Simulation summary

formula	symmetry	system	theory	remark	computed minimum direct band gap [eV]	observed
Ge2STe	No. 8	(100) in-plane biaxial strain of -0.75%	PBE0@PBE	-	1.199	-
InS	-	two-dimensional structure	PW91	-	2.074	-
defect chalcopyrite ZnGa2Te4	I-4	-	HSE06@PBE	-	1.856	band gap = 1.35 eV (defect chalcopyrite, 298 K, structure uncertain)
Na4SiO4	P-1	-	HSE06	-	4.878	-
Cu2GaScO4	No. 164	-	PBE+U	-	2.166	-
calcite-type GaBO3	No. 167	uniaxial [1-100] strain of -1%	LDA	-	4.106	-
wurtzite LiCl	-	-	HSE06	-	7.194	LiCl (rock salt, Fm-3m): band gap = 9.4 eV (mostly low-temperature values)
AlBN2	No. 156	-	HSEsol	-	3.055	-
Cu2CaSnSe4	No. 121	-	LDA+U	-	0.640	-
AlB2N3	No. 156	-	LDA	-	4.763	-
MoCrO5S	No. 6	-	PBE+D2	-	1.242	-
TlPbBr3	No. 221	-	PBEsol	-	1.375	-
ZnSnAl4O8	No. 12	-	LDA	-	1.443	-
Sc2S2Se	No. 119	P = 6 GPa	GW (G₀W₀@PBE)	doubtful: the step to a band edge, which was taken from another method's bands, may not hold here	1.277	-
Li4BaN2	No. 141	(110) in-plane biaxial strain of +1%, no out-of-plane cell relaxation	PBE+D3(BJ)	-	1.075	-
MgCdSe2	No. 156	-	HSE06@PBE	-	2.109	-